DFT results

Within r²SCAN+rVV10, the etch step CH3Cl(g) → CH3 (on 2 Ni) + Cl (on 4 Ni) (CH3Cl breaking its C-Cl bond) on clean Ni(100) (0.96 nm² surface cell) is found to have a Bader charge of the reacting Ni atom at the transition state of 0.14 e, a Bader charge of the reacting C atom at the transition state of -0.03 e and a Bader charge of the reacting Cl atom at the transition state of -0.44 e.